crystal & symmetry & method & Re εr at 633 nm wavelength & ε2 at 633 nm \\
\hline
ZrHfCSb & P-6m2, hexagonal & DFT (r2SCAN) & -4.9 & 20 \\
ZrAsTe & Immm, orthorhombic & DFT (r2SCAN) & 7.6 & 13 \\
SnPdBaGe2 & I4mm, tetragonal & DFT (r2SCAN) & 0.40 & 16 \\
Ti2ZnGe3 & Amm2 & DFT (r2SCAN) & 7.8 & 24 \\
SnPd5Y & P4/mmm, tetragonal & DFT (r2SCAN) & -0.21 & 29 \\
AlAg2Ba & R-3m, rhombohedral & DFT (r2SCAN) & -9.9 & 8.2 \\
GaPtRh2Sc4 & R-3m, rhombohedral & DFT (r2SCAN) & -3.4 & 7.1 \\
GaCr4W & F-43m, cubic & DFT (r2SCAN) & -2.7 & 32 \\